Compound  Symmetry  System  Theory  Remark  Result
orthorhombic copper germanate  -  substitutional arsenic on the oxygen site (3-fold site), 1 of 18 replaced  HSE06+D3(BJ)  not the ground state  calculated HOMO-LUMO gap 1.337 eV; total spin moment per cell 3 Bohr magnetons; maximum site-projected spin moment 0.766 Bohr magnetons
Ga7P2As4Sb  Cm  neutral As-on-Ga antisite (site 2 of 7), 42-atom cell  rMS-RPBEl  -  calculated HOMO-LUMO gap 0.000 eV
SiGe  Pmm2  Mg substituting for Si (site 3 of 5), 1 in 16  HSE06 hybrid DFT  -  calculated HOMO-LUMO gap 0.000 eV
In2GaAl3N6  R3  neutral In vacancy (site 1 of 2), 48-atom cell  HSE06 hybrid DFT  -  calculated HOMO-LUMO gap 0.971 eV; total spin moment per cell 3 Bohr magnetons; maximum site-projected spin moment 0.586 Bohr magnetons
K₂MgCl₂I₂  I4/mmm  substitutional sulfur on the chlorine site, 1 of 10 replaced  RS-DDH  -  calculated HOMO-LUMO gap 3.077 eV; total spin moment per cell 1 Bohr magnetons; maximum site-projected spin moment 0.629 Bohr magnetons
Sr₃Bi₂ (tristrontium dibismuthide)  R3̄  substitutional antimony on the bismuth site, 1 of 12 replaced  DFT (PBEsol)  -  calculated HOMO-LUMO gap 0.015 eV
Ge3N4  P31c  Zn substituting for Ge (site 1 of 2), 1 in 12  HISS  -  calculated HOMO-LUMO gap 2.209 eV; total spin moment per cell 2 Bohr magnetons; maximum site-projected spin moment 0.704 Bohr magnetons
scheelite lutetium orthovanadate  -  substitutional titanium on the lutetium site, 1 of 4 replaced  HSE06 hybrid DFT  -  calculated HOMO-LUMO gap 1.857 eV; total spin moment per cell 1 Bohr magnetons; maximum site-projected spin moment 0.777 Bohr magnetons
Chevrel-phase Mo₃Te₄  -  substitutional cadmium on the molybdenum site, 1 of 12 replaced  r2SCAN meta-GGA  -  calculated HOMO-LUMO gap 0.000 eV
InGa3As2Sb2  C2  Al substituting for In, 1 in 4  DFT-LDA  -  calculated HOMO-LUMO gap 0.040 eV
CsOsNO₃  Pnma  substitutional chlorine on the oxygen site (3-fold site), 1 of 12 replaced  CAM-B3LYP  -  calculated HOMO-LUMO gap 5.239 eV; total spin moment per cell 1 Bohr magnetons; maximum site-projected spin moment 0.323 Bohr magnetons
titanite-type CaGe₂O₅  C2/c  substitutional potassium on the calcium site, 1 of 4 replaced  AM05+U  -  calculated HOMO-LUMO gap 0.036 eV
InAsS₃  -  substitutional titanium on the arsenic site in a sheet, 1 of 4 replaced  HSE06 hybrid DFT  -  calculated HOMO-LUMO gap 1.695 eV; total spin moment per cell 1 Bohr magnetons; maximum site-projected spin moment 0.830 Bohr magnetons
Ba₂CuWO₆  I4/mmm  neutral interstitial fluorine atom, calculated in a cell of 30 atoms  HISS  -  calculated HOMO-LUMO gap 0.228 eV; total spin moment per cell 2 Bohr magnetons; maximum site-projected spin moment 0.823 Bohr magnetons
CaMn₂NAs  Cmcm  -  DFT-LDA  -  calculated HOMO-LUMO gap 0.038 eV
Cd₃HgSe₂Te₂  Pm  substitutional phosphorus on the selenium site (next to 3 Cd and 1 Hg), 1 of 8 replaced  PBEsol+D3(BJ)  -  calculated HOMO-LUMO gap 0.000 eV
HfPt4S2Se8  P-3m1  P substituting for Se (site 1 of 4), 12.5% P  r2SCAN meta-GGA  -  calculated HOMO-LUMO gap 0.000 eV
La2GeS5  Pbam  -  r2SCAN+rVV10  -  calculated HOMO-LUMO gap 0.000 eV
Ba2SrCl6  P-62m  Se substituting for Cl (12-fold site), 1 in 36  DD-RSH-CAM  -  calculated HOMO-LUMO gap 3.410 eV; total spin moment per cell 1 Bohr magnetons
stannite Cu₂HgSiTe₄  I4̄2m  -  DFT-LDA  -  calculated HOMO-LUMO gap 0.071 eV
ilmenite-type zinc metagermanate  -  substitutional rhodium on the zinc site, 1 of 8 replaced  HSE06 hybrid DFT  -  calculated HOMO-LUMO gap 1.595 eV; total spin moment per cell 1 Bohr magnetons; maximum site-projected spin moment 0.799 Bohr magnetons
NaMg₁₅C₂₄  Cm  -  HSE06 hybrid DFT  -  calculated HOMO-LUMO gap 0.000 eV
Hg₂SSe  P3m1  neutral mercury-site vacancy (next to 3 S and 1 Se), calculated in a cell of 36 atoms  r2SCAN meta-GGA  -  calculated HOMO-LUMO gap 0.000 eV
stannite-type copper cadmium tin selenide  -  substitutional germanium on the selenium site, 1 of 16 replaced  r2SCAN+D3(BJ)  -  calculated HOMO-LUMO gap 0.000 eV